| Formula | Symmetry | System | Theory | Remark | Result |
|---|---|---|---|---|---|
| cubic perovskite BaNbO<sub>3</sub> | - | - | MS2 | - | density of states N(E) averaged over approximately E<sub>F</sub> ± 0.2 eV 0.253 states/eV per atom |
| WMoCuAl<sub>5</sub> | P4/mmm | +0.8% biaxial strain parallel to (001) | PW91 | doubtful | density of states N(E) averaged over approximately E<sub>F</sub> ± 0.2 eV 0.132 states/eV per atom |
| Li<sub>2</sub>LaIn | Fm-3m | - | LDA | doubtful | density of states N(E) averaged over approximately E<sub>F</sub> ± 0.2 eV 0.293 states/eV per atom; mean carrier speed at the Fermi energy 3.666 10⁵ m/s |
| Sc<sub>2</sub>MnBiO<sub>6</sub> | R3 | - | PBEsol | - | density of states N(E) averaged over approximately E<sub>F</sub> ± 0.2 eV 0.386 states/eV per atom; spin polarization ratio near the Fermi energy 100 %; max. atomic spin moment m<sub>s</sub> 3.922 μB |
| Zr2Ni2Ge3Si | Pm | +5.4% shear strain between [100] and [010] | LDA | - | density of states N(E) averaged over approximately E<sub>F</sub> ± 0.2 eV 0.322 states/eV per atom; energy relative to the unstrained structure 6.322 meV per atom; σ<sub>shear</sub> 2.521 GPa |
| PbSiGe<sub>2</sub> | P-4m2 | (001) biaxial strain, ε<sub>∥</sub> = +1%, ε<sub>⊥</sub> = 0 | PBEsol | - | density of states N(E) averaged over approximately E<sub>F</sub> ± 0.2 eV 0.092 states/eV per atom; energy relative to the unstrained structure 1.986 meV per atom; average in-plane normal stress (+ tensile, − compressive) 1.248 GPa |
| AlGeN2 | P63/mmc | - | PBEsol | - | density of states N(E) averaged over approximately E<sub>F</sub> ± 0.2 eV 0.356 states/eV per atom |
| NiAs-type SnCu | P63/mmc | +0.5% uniaxial strain along [0001] | LAK | - | density of states N(E) averaged over approximately E<sub>F</sub> ± 0.2 eV 0.288 states/eV per atom; mean carrier speed at the Fermi energy 11.77 10⁵ m/s |
| VAl | P4/mmm | - | PBE | - | density of states N(E) averaged over approximately E<sub>F</sub> ± 0.2 eV 0.723 states/eV per atom; mean carrier speed at the Fermi energy 3.588 10⁵ m/s; C<sub>11</sub> 309.3 GPa; C<sub>12</sub> 27.76 GPa; C<sub>13</sub> 97.31 GPa; C<sub>33</sub> 234.0 GPa |
| Ti<sub>3</sub>PdSi<sub>4</sub> | Pm | - | PBEsol | - | density of states N(E) averaged over approximately E<sub>F</sub> ± 0.2 eV 0.677 states/eV per atom |
| Mn2NiZn | P4/mmm | +2% uniaxial strain along [100] | r²SCAN+rVV10 | - | density of states N(E) averaged over approximately E<sub>F</sub> ± 0.2 eV 0.465 states/eV per atom; mean carrier speed at the Fermi energy 5.448 10⁵ m/s; spin polarization ratio near the Fermi energy -33.90 %; max. atomic spin moment m<sub>s</sub> 3.819 μB |
| TiTa2CN2 | P-6m2 | on the lattice of TiW2CN2 | LDA | - | density of states N(E) averaged over approximately E<sub>F</sub> ± 0.2 eV 0.629 states/eV per atom; max. atomic spin moment m<sub>s</sub> 0.000 μB |